DFT results

cubic Ir (space group Fm-3m), freestanding [111]-oriented nanowire, 0.44 nm in diameter,, 7 atoms per period; PBEsol on rescaled r²SCAN geometries (remark: this method missed its lab check on elements' work functions; counted from a Fermi level inside its gap); workfunction ϕ: 4.95 eV
clean (111) surface of copper, inhibitor layer of butylsilane (bound by SiH3(nBu) → SiC4H11* + ½ H2), 1.48 nm² slab cell, inhibitor loading 0.7 molecules/nm²; r²SCAN+rVV10; vacuum level relative to the Fermi level, E_vac − EF: 4.38 eV
Si adlayer on the Mo(111) surface, 1.2 nm² surface supercell; rev-vdW-DF2; work function at a coverage of 0.8 per nm²: 4.37 eV; layer-averaged Bader charge of the adsorbates at a surface density of 0.8 nm⁻²: -0.48 e; work function at a coverage of 5.8 per nm²: 5.23 eV; layer-averaged Bader charge of the adsorbates at a surface density of 5.8 nm⁻²: -0.41 e; work function at a coverage of 6.7 per nm²: 5.22 eV; layer-averaged Bader charge of the adsorbates at a surface density of 6.7 nm⁻²: -0.35 e
Al3Ti(110)-Al surface carrying an atomic Br adlayer, 1.4 nm² surface supercell; rev-vdW-DF2; work function at a coverage of 0.7 per nm²: 4.45 eV; layer-averaged Bader charge of the adsorbates at a surface density of 0.7 nm⁻²: -0.81 e; work function at a coverage of 2.9 per nm²: 4.71 eV; layer-averaged Bader charge of the adsorbates at a surface density of 2.9 nm⁻²: -0.79 e; work function at a coverage of 4.3 per nm²: 4.84 eV; layer-averaged Bader charge of the adsorbates at a surface density of 4.3 nm⁻²: -0.79 e
an adlayer of CH3CH(CH3)O on Al-terminated γ-TiAl(110), 1.37 nm² cell; rev-vdW-DF2 (remark: the surface itself rearranges; may be far too high, as forms that rebuild the surface were set aside); work function at a coverage of 7.3 per nm²: 2.94 eV; layer-averaged Bader charge of the adsorbates at a surface density of 7.3 nm⁻²: -0.93 e
hexagonal Ru (space group P6_3/mmc), freestanding 0.47-nm-thick (10-10)-oriented thin film, atomic layers: 4, termination: Ru (both surfaces), as-cut outer layer spacing: 0.78 Å; r2SCAN meta-GGA (remark: this method missed its lab check on elements' work functions); workfunction ϕ: 4.91 eV
atomic titanium adsorbed as a layer on Si-terminated C54-TiSi2(111), 1.36 nm² surface supercell; rev-vdW-DF2; work function at a coverage of 0.7 per nm²: 4.39 eV; layer-averaged Bader charge of the adsorbates at a surface density of 0.7 nm⁻²: 0.96 e; work function at a coverage of 2.9 per nm²: 3.82 eV; layer-averaged Bader charge of the adsorbates at a surface density of 2.9 nm⁻²: 0.95 e; work function at a coverage of 17.6 per nm²: 3.51 eV; layer-averaged Bader charge of the adsorbates at a surface density of 17.6 nm⁻²: 0.38 e
S-covered Ni(100) at a coverage of 4.2 S atoms/nm², starting from the clean surface, surface unit cell of 0.96 nm²; rev-vdW-DF2//r²SCAN+rVV10 (remark: its electronic state is in doubt; r2SCAN+rVV10 missed its lab check on level shifts); electronic work function: 5.38 eV; ΔΦ relative to the unmodified surface: 0.19 eV